Simulation summary

SrCu2SiS3Se (P1, no. 1)
functional: DFT (r2SCAN)
volume: 21.3 Å³ per atom

InGaAl2N4 (P3m1)
functional: SCAN+rVV10
formation energy: -0.98 eV per atom

PdNiAuIn (Pmmm, no. 47), biaxially strained by -3% in the (001) plane, cell otherwise fixed
functional: DFT (r2SCAN)
remark: without LO-TO splitting
highest zone-center phonon: 231 cm⁻¹

CGe3 (P-4m2, no. 115)
functional: DFT-PBEsol
remark: without LO-TO splitting
highest zone-center phonon: 551 cm⁻¹

Ag2PbBr4 (C2/m)
functional: GFN1-xTB (tight binding)
remark: doubtful: it relaxed to a cell whose proportions differ from the given one's by over 8%
lowest optical phonon at the zone centre (negative if imaginary): 29.53 cm⁻¹

Na2TlInCl4 (P2/m, no. 10)
functional: mTASK
hole mass (harmonic mean over directions): 1.458 m_e

Ba2Ga2TaNbO10 (P-1, no. 2)
functional: DFT (r2SCAN)
longest distance from Nb to its first shell of neighbours: 2.020 Å

AlCl3 (R-3, no. 148), external pressure of 6 GPa
functional: DFT (LDA)
remark: without LO-TO splitting
highest zone-center phonon: 478 cm⁻¹

cubic BN, +2% uniaxial deformation along [001], cell otherwise fixed
functional: DFT (r2SCAN)
mean distance to the nearest neighbour: 1.574 Å
shortest distance from B to its first shell of neighbours: 1.574 Å
longest distance from B to its first shell of neighbours: 1.574 Å

LaTiN2 (R-3m, no. 166)
functional: DFT-PBEsol
bulk modulus: 194 GPa

Rh3NiGa2 (P-3m1, no. 164)
functional: MN15-L
density of states within about 0.2 eV of the Fermi level: 0.636 states/eV per atom
spin polarisation near the Fermi level: -71.25 %
largest spin moment on one atom: 1.013 μB

FePt2Pd (P4/mmm, no. 123)
functional: DFT (r2SCAN)
remark: not the ground state
density of states within about 0.2 eV of the Fermi level: 0.672 states/eV per atom
mean Fermi velocity: 5.565 10⁵ m/s
spin polarisation near the Fermi level: -33.90 %
largest spin moment on one atom: 3.367 μB